Computed values

- ordered CdS0.6Te0.4 (space group Cm), P on the S site (site 3 of 3), 1 in 9: r2SCAN energy of substitution 2.30 eV
- AgCu2In2Ni (space group P3m1), Au on the Ag site, 1 in 6: HSE06 energy of substitution -0.37 eV
- Cd3Sb3Tl2 (space group P-1), Ga on the Cd site (3-fold site), 1 in 12: r2SCAN+D4+SOC (remark: doubtful: it includes the strain energy of another functional's geometry) energy of substitution 0.52 eV
- LiZnBO3 (space group P-1), Ge substituting for B (site 2 of 2), 1 in 8: optB88-vdW (remark: doubtful: it includes the strain energy of another functional's geometry) energy of substitution 4.75 eV
- Al3GaN6Sc2 (space group P4mm), Y on the Sc site (site 1 of 2), 1 in 8: PBEsol energy of substitution 1.83 eV
- T′-lanthanum copper oxide, Co on the Cu site, 1 in 5: vdW-DF-C09 (remark: doubtful: it includes the strain energy of another functional's geometry) energy of substitution -0.39 eV
- Cd2HgS3 (space group Cm), Cl on the S site (site 2 of 6), 1 in 18: PBEsol energy of substitution 0.16 eV
- Ni9SbTi2 (space group P4/mmm), Pb on the Sb site, 1 in 4: PBEsol energy of substitution 1.10 eV
- chalcopyrite AIS, Cd on the Ag site, 1 in 8: PBEsol energy of substitution -0.11 eV
- boron nitride (BN) (space group F-43m), Cd on the B site, 1 in 27: rSCAN (remark: doubtful: it includes the strain energy of another functional's geometry) energy of substitution 12.91 eV
- zinc-blende cadmium(II) sulfide, Si on the S site, 1 in 16: OFR2 (remark: doubtful: it includes the strain energy of another functional's geometry) energy of substitution 4.36 eV
- Ga3Al2As3Sb2 (space group Cm), Te substituting for As (next to 1 Al and 3 Ga), 1 in 9: HSE06 (remark: doubtful: it includes the strain energy of another functional's geometry) energy of substitution 1.21 eV